{"formula": "BiBr4Cl2Cs2In", "sg": "I4/mmm, no. 139", "xc": "HSE06", "remark": "doubtful: it includes the strain energy of another functional's geometry", "mixing energy relative to Cs2InBiCl6 and Cs2InBiBr6 in the Fm-3m structure [meV/atom]": 1.259}